DFT results

With DFT-r2SCAN, we obtain for HfAuCu4 [F-43m] (at 2 GPa) an average volume per atom of 13.5 Å^3/atom.